First-principles data

Crystal	Symmetry	Method	Remark	Energy of mixing ΔE_mix (reference states: BaMgAsH and BaMgSbH, both in space group P3m1) [meV per atom]
Ba3Mg3Sb2AsH3	R3	r²SCAN+D3(BJ)	doubtful: it includes the strain energy of another functional's geometry	2.275